Simulation summary

Crystal; Space group; System; Theory; Remark; Specific surface energy [J/m2]
Zr3WRu2Si3; Amm2; (010) surface, 5.9 Å film; BLYP; doubtful: it includes the strain energy of another functional's geometry; 1.97
orthorhombic platinum silicide; -; (001) facet, 11.8 Å film; DFT-PBEsol; -; 1.71
intermetallic IrCuAl2; Cmme, No. 67; (110) facet, 10.8 Å film; r²SCAN+SOC; doubtful: it includes the strain energy of another functional's geometry; 1.77
ordered In0.5Al0.5P; P-4m2, No. 115; (100) facet, 10.0 Å film; DFT (LDA); doubtful: it includes the strain energy of another functional's geometry; 0.92
ZnHgSSe; P3m1; (11-20) surface, 8.3 Å film; MACE-MPA-0+D3(BJ) (machine-learned potential); -; 0.40
AuInTe2 (gold indium telluride); R3m, No. 160; (11-20) facet, 6.8 Å film; DFT-PBEsol; -; 0.26
ordered GaP0.5As0.5; C2/m, No. 12; (001) facet, 20.0 Å film; PET-OMat-S+D3(BJ) (machine-learned potential); -; 1.00
ordered In0.5Ga0.5Sb0.5As0.5; R3m, No. 160; (11-20) facet, 8.8 Å film; DFT-r2SCAN; -; 0.37
ordered Sn0.5Ge0.5O2; I4_1md, No. 109; (110) facet, 4.7 Å film; PBE+D3; doubtful: it includes the strain energy of another functional's geometry; 0.99
CaAgZn; C2/m; (001) surface, 10.6 Å film; optB88-vdW; doubtful: it includes the strain energy of another functional's geometry; 0.93
ordered Hf0.5Zr0.5O2; I4_1/a, No. 88; (110) facet, 3.6 Å film; SevenNet-0 (machine-learned potential); -; 0.85
ordered Cd0.25Hg0.25Zn0.5S; Cm, No. 8; (010) facet, 5.9 Å film; PET-MAD-S 1.6 (machine-learned potential); -; 0.37